Simulation summary

| compound | symmetry | case | functional | remark | result |
|---|---|---|---|---|---|
| Hf$_3$InTi$_{12}$ | #44 | - | r2SCAN | - | formation enthalpy -0.01 eV per atom |
| Ag$_7$InSn$_2$ | #12 | - | HSE06 | - | electronic density of states near the Fermi level (within about 0.4 eV) 0.265 states/eV per atom; formation energy referenced to the C2/m phases of Ag$_7$Sn$_3$ and Ag$_7$In$_3$ 3.726 meV/atom |
| Al$_4$NiSc | #11 | (110) slab, 3.8 Å thin film | BEEF-vdW | - | E$_{vac}$ − E$_F$ 4.36 eV |
| BaF$_5$ISn$_2$ | #51 | neutral Ba vacancy (VBa), 36-atom cell, μ$_i$ = μ$_i$(pure element) | optPBE-vdW | doubtful: it includes the strain energy of another functional's geometry | energy of formation 9.37 eV |
| Co$_5$Ir$_4$ | #139 | - | vdW-DF2 | - | electronic density of states near the Fermi level (within about 0.4 eV) 1.487 states/eV per atom; spin polarization around the Fermi energy 0.37 %; maximum local spin moment 0.653 μB |
| tetragonal Ni₂CoMgN | No. 123 | neutral Co vacancy, 30-atom cell | r2SCAN | - | electronic density of states near the Fermi level (within about 0.4 eV) 0.530 states/eV per atom; spin polarization around the Fermi energy -18.96 %; net spin magnetisation per cell 9.023 μB; maximum local spin moment 1.530 μB |
| CoFe | P-6m2 | Ru substituting for Fe, 1 in 18 | r2SCAN | - | a-axis lattice constant 2.481 angstrom; cell parameter along the c axis 4.302 angstrom; average nearest-neighbor distance at the 12-coordinate dopant site 2.564 angstrom; lattice volume change on a per-atom basis 0.857 % |
| AgCu$_3$ | #123 | neutral Ag vacancy (VAg), copper-rich, 32 atoms/cell | HSE06 | doubtful: it includes the strain energy of another functional's geometry | energy of formation 0.85 eV |